LDA (VWN) gives a sheet of GeBi2Te4 (on the lattice of MnBi2Te4) a calculated band gap of 1.0 eV.

HSE06@PBE gives CdI2-type HfS₂ ((0001) plane strained biaxially by -1.2%) a calculated band gap of 1.6 eV. Experiment gives unstrained HfS2 (P-3m1) a band gap of 2.0 eV (indirect).

HSEsol predicts that Cd2SSe in Pmc21 (Pmc21 order with 25% unlike pairs) has a calculated band gap of 1.5 eV.

DFT-HSE06 predicts that TiSi₂O₆ in C2/c, No. 15 has a calculated band gap of 5.1 eV.

WC predicts that hcp Ir in P63/mmc (+3% biaxial strain in the (11-20) plane) has a calculated band gap of 0.0 eV. Experiment gives unstrained Ir (fcc, Fm-3m) a band gap of 0 eV (a metal, no gap).

DFT-HSE06 gives cubic InP in F4̄3m, No. 216 (under biaxial strain of +1% in the (001) plane, other dimensions fixed) a calculated band gap of 0.9 eV. In experiments on unstrained InP (F-43m), the band gap is 1.29 eV (298 K).

DFT-HSE06 predicts that BaSr2Zr3O9 in P-3m1 (on the lattice of BaSr2Ti3O9) has a calculated band gap of 5.1 eV.

GW (G0W0@PBE) predicts that Ge₂CO₂ in I4̄m2, No. 119 has a calculated band gap of 2.7 eV.